| Crystal | Symmetry | Theory | Mean interlayer distance [Å] |
|---|---|---|---|
| HfVS4 | P2/c, monoclinic | PBE+D3(BJ) | 5.622 |
| ZrSnSSe3 | Cm, monoclinic | PBE+D3(BJ) | 5.987 |